Crystal; Symmetry; System; Theory; Remark; Result; experiment
Cr2Ta3O12; P2/c; -; DFT-r2SCAN; -; "density 5.16 g/cm³; energy above competing phases 270 meV/atom; cohesive energy 6.24 eV/atom; states at Fermi level 0.23 per eV per atom"; -
TiNb7Ga24; P4/mmm; (100) surface; DFT-r2SCAN; -; surface energy 1.63 J/m2; -
LuGaO₃; P6₃cm, hexagonal; -; HSE06 with spin-orbit coupling where it matters, at 300 K; -; density-of-states mass of the electrons in HSE06 0.37 mₑ; -
half-Heusler YPdBi(100); F-43m, cubic; -; r²SCAN+rVV10; -; surface energy 1.23 J/m2; -
TlMgBr3; Cmcm; -; DFT-r2SCAN; -; formation energy -1.42 eV/atom; -
Sc3BO6; Cmc21; -; r²SCAN+rVV10; -; magnetic moment 0.00 μB/atom; -
Cu₁₆Hg₇ReSi₈Te₂₄S₈; Cm, monoclinic; -; r²SCAN+rVV10; -; volume 25.0 Å³/atom; -
Dy₂TeS₂; Immm, orthorhombic; -; DFT-r2SCAN; -; "density 5.70 g/cm³; energy above competing phases -2 meV/atom"; -
SmMo₆Se₄S₄; P1, triclinic; -; DFT-r2SCAN; -; formation energy -0.96 eV/atom; -
Ag2MgSiS4; I-42m; -; HSE06+D3; -; theoretical band gap 2.77 eV; -
Ag₂Zn(CO₃)₂; R-3, rhombohedral; -; DFT-HSE06; -; magnetic moment 0.00 μB/atom; -
TiRu4Al3; Im-3m; -; DFT-r2SCAN; -; "shear modulus 112 GPa; Young's modulus 287 GPa"; -
La₃MnN₅; I4/mcm, tetragonal; -; r²SCAN+rVV10; -; "largest atomic moment 0.83 μB; magnetisation 0.09 T; size of the spin polarisation at Fermi level 100 %; lead of parallel spins over the best other order 25 meV per magnetic atom"; -
Cu₄ZrS₄; I-42m, tetragonal; -; r²SCAN+rVV10; -; magnetic moment 0.00 μB/atom; -
BaRu6O12; P4/n; neutral O vacancy, O-rich; DFT-r2SCAN; -; formation energy 3.17 eV; -
Ta2Ni3Ru3; Pmmm; -; DFT-r2SCAN; the magnetic order is undecided; magnetic moment 0.05 μB/atom; -
Sc8Co8Ga39; I4/mmm; no spin; DFT-r2SCAN; -; volume 16.0 Å³/atom; -
BiIrSe; P213; -; DFT-r2SCAN; -; formation energy -0.32 eV/atom; -
TlInS2-III; P63/mmc; (0001) surface; r²SCAN+rVV10; may be polar; surface energy 0.78 J/m2; -
ZnInGaO4; R3m; -; r²SCAN+rVV10; -; theoretical band gap 1.74 eV; ZnInGaO4 (R-3m): band gap 3.5 eV (single crystal)
LiCu2; Fd-3m; (211) surface; DFT-r2SCAN; -; surface energy 1.28 J/m2; -
YHf₂N₃(10-12); P-3m1, trigonal; -; DFT-r2SCAN; on (10−12), O next to Y, H to N; energy of H2O's fragments side by side in r2SCAN -1.26 eV; -
RuC₄O₄; Ibam, orthorhombic; -; DD-RSH-CAM with spin-orbit coupling; -; theoretical excess of the least direct gap over the band gap by DD-RSH-CAM 0.04 eV; -
MnVTe3; R-3; (2-1-13) surface; r²SCAN+rVV10; -; work function 5.07 eV; -
La2PbTe; P4/mmm; (110) surface; r²SCAN+rVV10; -; surface energy 0.67 J/m2; -
Gd4SiTe3; I4/mmm; -; DFT-r2SCAN; -; "largest atomic moment 7.09 μB; magnetisation 0.00 T; size of the spin polarisation at Fermi level 0.00 %; lead of parallel spins over the best other order -21 meV per magnetic atom"; -
BaBiBS₄(001); C2/m, monoclinic; -; DFT-r2SCAN; -; surface energy 0.16 J/m2; -
BaV₄O₈(001); C2/m, monoclinic; -; r²SCAN+U; -; adsorption energy of H on an anion -0.48 eV; -
Rb₂AgVS₄; Fddd, orthorhombic; -; r²SCAN+rVV10; -; bulk modulus 21 GPa; -
ordered ZnSe₀.₈S₀.₂(001); I-4m2, tetragonal; -; DFT-r2SCAN; -; surface energy 0.61 J/m2; -
Pt2MnSi; Pnma; (110) surface; DFT-r2SCAN; -; surface energy 1.44 J/m2; -
ZnIn₂O₄; P4₁22, tetragonal; -; DFT-r2SCAN; -; "shear modulus 50 GPa; Young's modulus 136 GPa"; -